Computed values

## HZO in Cmmm, #65, sodium substituting for hafnium
DD-RSH-CAM results
nearest-neighbour Na–O distance, charge state -3: 2.24 Å
distance of the Na atom from the lattice site, charge -3: 0.00 Å